First-principles data

r2SCAN+rVV10 gives cubic Au(111) grown on monoclinic InNbO$_{4}$(010) (remark: this method failed a lab check: work of separation) a work of separation of 0.859 J m-2. r2SCAN+rVV10 predicts that rhombohedral RhF$_{3}$(01-12) grown on monoclinic MgV$_{2}$O$_{6}$(001) has a work of separation of 1.41 J m-2, a shortest nearest-neighbour distance across the interface of 1.85 angstrom and an interfacial dipole of 1.90 eV. r2SCAN+rVV10 gives Cu(111) on NbN(001) (rock salt structure) a work of separation of 2.08 J m-2, an effective work of adhesion min(W$_{sep}$, 2γ_metal) of 2.08 J m-2, a wetting angle of 83.0 degrees and an interfacial distance of 2.40 angstrom. r2SCAN+rVV10 gives the rock salt-structured NaCl(001)/Ag(111) interface (remark: this method failed a lab check: a work of adhesion's change between two substrates) a work of separation of 0.370 J m-2, an effective work of adhesion min(W$_{sep}$, 2γ_metal) of 0.373 J m-2 and a wetting angle of 134 degrees. r2SCAN+rVV10 predicts that tetragonal Mo$_{3}$B$_{2}$(110) grown on hexagonal Ru(10-11) has a work of separation of 6.15 J m-2, a shortest nearest-neighbour distance across the interface of 2.47 angstrom and a junction contact potential of -0.137 eV. r2SCAN+rVV10 gives rhombohedral ZnSnF$_{6}$(01-12) grown on monoclinic HfZrO$_{4}$(10-2) [ferroelectric hafnia (210)] a work of separation of 1.08 J m-2, a shortest nearest-neighbour distance across the interface of 1.97 angstrom and an interfacial dipole of 1.76 eV. r2SCAN+rVV10 gives orthorhombic Ta$_{3}$N$_{5}$(001) grown on cubic BaO(100) a work of separation of 1.66 J m-2, a shortest nearest-neighbour distance across the interface of 1.98 angstrom and an interfacial dipole of 2.17 eV. r2SCAN+rVV10 gives tetragonal Hf$_{3}$Ge(110) grown on cubic Cu$_{3}$NbS$_{4}$(110) (remark: this method failed a lab check: work of separation) a work of separation of 2.85 J m-2. r2SCAN+rVV10 predicts that hexagonal Zr(10-10) grown on tetragonal ZrH$_{2}$(112), fit 3 has a work of separation of 3.67 J m-2, a shortest nearest-neighbour distance across the interface of 2.14 angstrom and a junction contact potential of 0.662 eV. r2SCAN+rVV10 gives P63/mmc InSe(0001) on P4mm BaTiO3(100) a work of separation of 0.334 J m-2, a shortest nearest-neighbour distance across the interface of 3.05 angstrom and an interfacial dipole of -0.244 eV. r2SCAN+rVV10 predicts that trigonal CaCd$_{2}$P$_{2}$(0001) grown on hexagonal CdSe(10-10) has a work of separation of 0.846 J m-2, a shortest nearest-neighbour distance across the interface of 2.66 angstrom and an interfacial dipole of -1.33 eV. r2SCAN+rVV10 predicts that orthorhombic LaBO$_{3}$(101) grown on cubic Bi$_{4}$Si$_{3}$O$_{12}$(100) has a work of separation of 0.840 J m-2, a shortest nearest-neighbour distance across the interface of 2.18 angstrom and an interfacial dipole of -1.04 eV. r2SCAN+rVV10 gives cubic ThGe(100) grown on orthorhombic NiSi(111) a work of separation of 2.76 J m-2, a shortest nearest-neighbour distance across the interface of 2.32 angstrom and a junction contact potential of -0.587 eV. r2SCAN+rVV10 gives cubic Li(110) grown on cubic MgPd(110) a work of separation of 1.62 J m-2, a shortest nearest-neighbour distance across the interface of 2.50 angstrom and a junction contact potential of -0.914 eV. r2SCAN+rVV10 predicts that hexagonal WSe$_{2}$(0001) grown on rhombohedral TeO$_{3}$(0001) has a work of separation of 0.645 J m-2, a shortest nearest-neighbour distance across the interface of 1.68 angstrom and an interfacial dipole of -2.89 eV. r2SCAN+rVV10 gives P4/nmm PrOI(001) on Fd-3m Ge(110), fit 2 a work of separation of 0.120 J m-2, a shortest nearest-neighbour distance across the interface of 3.87 angstrom and an interfacial dipole of -0.324 eV.